* rhombohedral Bi(0001) [No. 166], 3.9 Å film: DFT (LDA) (remark: doubtful: it includes the strain energy of another functional's geometry) surface energy 0.28 J/m2; vs expt.: Bi (phase not stated): mean surface energy 0.5 J/m² (513 K)
* TaS$_{2}$, neutral missing tantalum atom in a sheet, 36-atom cell, S-rich: DFT-PBE (remark: doubtful: it includes the strain energy of another functional's geometry) formation energy 0.36 eV
* wurtzite AlAs(10-10), 7.0 Å film: DFT (LDA) electron affinity 4.03 eV; vs expt.: AlAs (F-43m): electron affinity 3.5 eV (300 K)
* CuPt-ordered InAlP$_{2}$ [No. 160], tin at the aluminum position, 25% Sn: DFT-PBEsol lattice constant a 4.076 Å, lattice constant c 19.54 Å, mean distance from the doped site to its 4 nearest neighbours 2.592 Å, change in volume per atom 3.139 %
* orthorhombic In$_{3}$P$_{2}$Sb(010) [No. 44], 12.9 Å film: DFT-HSE06 electron affinity 3.81 eV
* rock-salt NbC [Fm-3m], (001) surface, 8.9 Å film: DFT-PBEsol surface energy 1.70 J/m2; vs expt.: NbC (Fm-3m): mean surface energy 2.35 J/m²
* HfCo, (110) film, about 9 Å thick: DFT-PBEsol density of states within about 0.2 eV of the Fermi level 0.688 states/eV per atom
* delta-MoN [No. 186], neutral missing nitrogen atom (site 2 of 2), 32-atom cell, Mo-rich: DFT-PBEsol formation energy 0.79 eV
* tetragonal Zn$_{2}$C(001) [No. 136], 8.2 Å film: optB86b-vdW calculated band gap 0.00 eV
* cubic Al$_{4}$As$_{3}$P [No. 215], neutral missing phosphorus atom, 32-atom cell: DFT-PBEsol (remark: doubtful) net spin moment of the cell 0.338 μB, largest spin moment on one atom 0.014 μB
* trigonal HfOTe [No. 156], nitrogen at the oxygen position, 16.7% N: DFT-r2SCAN density of states within about 0.4 eV of the Fermi level 0.125 states/eV per atom
* wurtzite CdO [No. 186], indium at the cadmium position, under -1% of biaxial strain in the (0001) plane, 1 in 18: DFT-PBEsol calculated gap between filled and empty levels 0.000 eV
* monoclinic SnGe$_{7}$C$_{4}$ [No. 8]: GFN1-xTB (tight binding) density of states within about 0.4 eV of the Fermi level 0.110 states/eV per atom
* monoclinic CoNiSi$_{4}$(001) [No. 12], 19.3 Å film: DFT-PBEsol mean distance to the nearest neighbour 2.287 Å, distance between the film's outermost nuclei 18.35 Å, shortest distance between two atoms 2.246 Å
* rhombohedral InGaZnO$_{4}$ [No. 160], antimony at the zinc position, 1 in 4: DFT (LDA) (remark: doubtful: it includes the strain energy of another functional's geometry) substitution energy 3.22 eV
* hexagonal Pd$_{6}$Ge$_{2}$Si [No. 189]: MACE-MPA-0 (machine-learned potential) lowest optical phonon at the zone centre (negative if imaginary) 61.04 cm⁻¹